FeCrCN in P3m1, trigonal, 1 + 1 superlattice
functional: BLYP
theoretical band gap: 0.00 eV

GaTe, 2D slab, two layers, turned 180°, Te over Ga
functional: HSE06@PBE
theoretical band gap: 1.30 eV

InS, 2D slab, two layers, turned 180°, S over a hollow
functional: HSE06
theoretical band gap: 2.19 eV

Zn2HgCdSe2Te2 in Pmm2, orthorhombic, 1 + 1 superlattice
functional: PBE0
theoretical band gap: 1.77 eV

HfGeSi4C6 in P3m1, trigonal, 1 + 1 superlattice
functional: SCAN
theoretical band gap: 1.02 eV

ScGe2SbS5, 2D slab, two layers, parallel, S over S
functional: GGA-PBEsol
theoretical band gap: 0.00 eV

WSe2, 2D slab
functional: HSE06@PBE
theoretical band gap: 2.21 eV

Be2IBr3 in Cm, monoclinic
functional: rev-vdW-DF2
theoretical band gap: 4.68 eV

MoTe2, 2D slab, two layers, turned 180°, Te over Mo
functional: HSE06@PBE
remark: doubtful: the step to a band edge, which was taken from another method's bands, may not hold here
theoretical band gap: 1.24 eV

Ni2Co2RuFe in Pm, monoclinic, 1 + 1 superlattice
functional: GGA-PBE
theoretical band gap: 0.00 eV

Cd2AsI, 2D slab, two layers, turned 180°, I over a hollow
functional: HSE06@PBE
theoretical band gap: 0.78 eV

In2SeS, 2D slab, two layers, turned 180°, Se over S
functional: LDA
theoretical band gap: 1.09 eV

Cd2STe in P-4m2, tetragonal
functional: GGA-PBEsol
theoretical band gap: 0.40 eV

NaLiMgGeO4 in Cm, 1 + 1 superlattice
functional: GW (G₀W₀@PBE)
theoretical band gap: 5.46 eV

WTiZrN3 in P3m1, trigonal
functional: GGA-PBEsol
theoretical band gap: 0.00 eV

InSe, sheet
functional: PBE+D3
theoretical band gap: 1.57 eV

ZrSnS3Se in P3m1
functional: rev-vdW-DF2
theoretical band gap: 0.38 eV

WS2, 2D slab, two layers, parallel, S over S
functional: GLLB-SC
theoretical band gap: 2.39 eV

VTaC2 in P-6m2, hexagonal
functional: GGA-PBE
theoretical band gap: 0.00 eV

InGaSb2 in P3m1, 1 + 1 superlattice
functional: r²SCAN
theoretical band gap: 0.00 eV
experiment: Ga0.5In0.5Sb (alloy, F-43m): band gap = 0.34 eV

NbTa2N3 in P-6, hexagonal
functional: GGA-PBE
theoretical band gap: 0.00 eV

TaYSiGe in Pmc21, orthorhombic, 1 + 1 superlattice
functional: GGA-PBEsol
theoretical band gap: 0.00 eV

hcp Au
functional: LDA
theoretical band gap: 0.00 eV
experiment: Au (Fm-3m): band gap = 0 eV (a metal, no gap)

Hg2TeSe in P3m1, 1 + 1 superlattice
functional: WC
theoretical band gap: 0.00 eV

RhCo in P4/mmm, tetragonal, 1 + 1 superlattice
functional: GGA-PBE
theoretical band gap: 0.00 eV

GaSe, 2D slab, two layers, turned 180°, Se over a hollow
functional: r2SCAN+D3(BJ)
theoretical band gap: 2.02 eV

GaNi6Ge in P4/mmm, tetragonal, 2 + 2 superlattice
functional: r2SCAN+rVV10
theoretical band gap: 0.00 eV

AlBSb2 in P-4m2
functional: PBE+D3(BJ)
remark: doubtful: the gap is so narrow that the bands may be crossed or inverted
theoretical band gap: 0.08 eV

WMoGe2Si2 in Amm2, orthorhombic, 1 + 1 superlattice
functional: LDA
theoretical band gap: 0.00 eV

Ga2SeS, 2D slab, two layers, turned 180°, S over a hollow
functional: HSE06@PBE
theoretical band gap: 2.47 eV

HCdOCl in P63mc, hexagonal
functional: GW (G₀W₀@PBE)
theoretical band gap: 4.36 eV

GeSe, sheet
functional: LDA
theoretical band gap: 2.10 eV